[r2SCAN with spin–orbit coupling] Nb₂SbO₇F (Cmmm), conduction electrons: max. power factor/τ (Seebeck magnitude ≥ 100 μV/K, T = 300 K) = 14 ×10¹⁰ W/(m K² s)
[HSE06 with spin–orbit coupling] InBiBa₄O₈ (Cmmm), p-type carriers: thermoelectric power at 900 K and a carrier density of 1e+18 cm⁻³ = 758 μV/K, thermoelectric power at 900 K and a carrier density of 1e+19 cm⁻³ = 559 μV/K, thermoelectric power at 900 K and a carrier density of 1e+20 cm⁻³ = 362 μV/K, thermoelectric power at 900 K and a carrier density of 1e+21 cm⁻³ = 174 μV/K